First-principles data

barium selenite (space group #11) by r²SCAN -> ρ 5.02 g/cm³, formation energy with respect to competing phases -139 meV per atom, cohesive energy (E_coh) 4.68 eV per atom
ScVO3 (space group #73), gap: HSE06, wavelength: 589, thickness: 500 by r²SCAN+U with independent particles and HSE06's gap, at long wavelengths -> independent-particle refractive index in the long-wavelength limit 2.09, long-wavelength birefringence in the independent-particle approximation 0.052
AuCu3-type UGe3 (space group #221), (100) surface plane, slab: large by RPBE -> RPBE-calculated adsorption energy E_ads for CH3 0.59 eV
PdAu (space group #166), (0001) surface plane by RPBE -> surface energy per unit area 0.9 J/m²
ordered Ge0.5Si0.5O2 (space group #82) by DD-r²SCANH with spin-orbit coupling -> computed band gap 9.6 eV
La3Ir2Cu (space group #62), (001) surface plane by r²SCAN -> surface energy per unit area 0.8 J/m²
CaLaNi2 (space group #38) by r²SCAN -> cell volume per atom 22 Å^3/atom
ordered LiTa0.5Nb0.5O3 (space group #146), native Li interstitial by r²SCAN, against HSE06's band edges -> donor transition level below the conduction band minimum 0.66 eV, depth of the deepest CTL from the closest band edge 0.66 eV
Sr2Au2Bi (space group #127) by r²SCAN+rVV10 -> E_f -0.8 eV per atom
Ba5P2O2 (space group #46), (010) surface plane by r²SCAN -> surface energy per unit area 0.5 J/m²
M-yttrium orthotantalate (space group #15), Cu at an interstitial site by the study of a defect (r²SCAN, against HSE06's band edges) -> E_f(defect) at E_F = (E_V + E_C)/2 for the most favorable chemical potentials 2.39 eV, interstitial formation energy at mid-gap (elemental reference) 2.39 eV
VCd16Sn15As24P8 (space group #1) by r²SCAN+rVV10 -> compression modulus 61 GPa